r²SCAN+rVV10 with HSE06 band edges run on cubic MgS (100) with a hexagonal Pm (0001) overlayer (remark: this method failed a lab check: a barrier's change between two metals on one substrate; 4f levels left out) finished: Schottky barrier Φn = 0.33 eV, Schottky barrier Φp = 3.50 eV
r²SCAN with HSE06 band edges run on MgCu2 on In2AsP(001) (remark: this method failed its lab check) finished: Schottky barrier Φn = -0.21 eV, Schottky barrier Φp = 0.96 eV
r²SCAN with HSE06 band edges run on VZn₃/4H-SiC (000-1) stack (remark: this method failed its lab check) finished: Schottky barrier Φn = 1.59 eV, Schottky barrier Φp = 1.54 eV
r²SCAN+rVV10 with HSE06 band edges run on Pnma Ni2Si(001) on I-42d CuBSe2(110) (remark: this method failed a lab check: a barrier's change between two metals on one substrate) finished: Schottky barrier Φn = 1.57 eV, Schottky barrier Φp = 0.78 eV
r²SCAN with HSE06 band edges run on α-FeSi₂/Si (110) stack, with segregated As (remark: this method failed its lab check) finished: Schottky barrier Φn = 0.20 eV, Schottky barrier Φp = 0.92 eV
r²SCAN with HSE06 band edges run on V₂H/6H-SiC (000-1) stack (remark: this method failed its lab check) finished: Schottky barrier Φn = 0.84 eV, Schottky barrier Φp = 2.07 eV
r²SCAN with HSE06 band edges run on ZrZn/3C-SiC (001) stack (remark: this method failed its lab check) finished: Schottky barrier Φn = 0.16 eV, Schottky barrier Φp = 2.06 eV
r²SCAN+rVV10 with HSE06 band edges run on α-BaCu₂Se₂ (101) with a C49 ZrSi₂ (021) overlayer (remark: this method failed a lab check: a barrier's change between two metals on one substrate) finished: Schottky barrier Φn = 0.87 eV, Schottky barrier Φp = 0.82 eV